DFT results

Crystal & Case & Functional & Remark & Result \\
\hline
bcc Ta(110) / C11b MoSi2(110) junction & stacking from bottom to top, 7:3 coincidence cell, strain ≤ 1.6%, close-packed rows rotated by 6° from one crystal to the next & r2SCAN meta-GGA & an idealized interface & σ$_{Bader}$(Ta, bottom) 3.8 e/nm²; net Bader charge per unit area of the upper MoSi$_{2}$ -3.8 e/nm² \\
initially bare diamond(100), with symmetric dimers (2×1), after adsorbing 19.8 H per nm² & removal of one surface atom as CH4(g), 1.01 nm² cell & rev-vdW-DF2//r2SCAN+rVV10 & not checked against measurements; a rebuilt layer, which a real surface needn't reach; an upper bound; r2SCAN+rVV10's magnetism here may be an artefact & E$_{rem}$, lowest value among the sites found, any ligands sourced from the surface 0.55 eV \\